ScGaAlN₃ (space group I4mm), (110)-oriented surface, 6.5 Å thick film / DFT (PBEsol) / IP: 4.19 eV
M'-YTaO4 (space group P2/c), (010) surface, 5.4 Å film / HSE06@PBE / IP: 8.90 eV
Al₂GeSiO₇ (space group Cm), (010)-oriented surface, 3.9 Å thick film / DFT-LDA (remark: doubtful: the cell's symmetry or starting geometry may have kept it from a lower structure) / IP: 5.99 eV
Sc2GeHfO7 (space group Cm), (010) surface, 13.2 Å film / DFT (PBEsol) / IP: 6.78 eV
CsI (space group Fm3̄m), (001)-oriented surface, 3.8 Å thick film / DFT (PBE) / IP: 5.31 eV [expt.: CsI (Pm-3m): ionisation energy = 6.4 eV (photoemission threshold)]
phenacite-type Ge₃N₄, (0001)-oriented surface, 4.6 Å thick film / DFT (PBEsol) / IP: 6.13 eV
CsO (space group Immm), (010)-oriented surface, 12.7 Å thick film / optB86b-vdW / IP: 2.42 eV
KSrCO₃F (space group P6̄m2), (112̄0)-oriented surface, 13.1 Å thick film / HSE06@PBE / IP: 6.86 eV